(010)-oriented La2Mo2C3 surface (C2/m), t_film = 3.4 Å | r2SCAN | density of states within about 0.2 eV of the Fermi level: 0.698 states/eV per atom
MgRuIn2 (Cmcm) | LDA | density of states within about 0.2 eV of the Fermi level: 0.312 states/eV per atom
Cu3Au-type Pt3Sn | LDA | density of states within about 0.2 eV of the Fermi level: 0.311 states/eV per atom | mean Fermi velocity: 3.062 10⁵ m/s
(10-10)-oriented NiZn2Al6 surface (P-62m), t_film = 17.9 Å | MGGAC (remark: doubtful: the k-mesh, or the interpolation on it, may be too coarse) | density of states within about 0.2 eV of the Fermi level: 0.274 states/eV per atom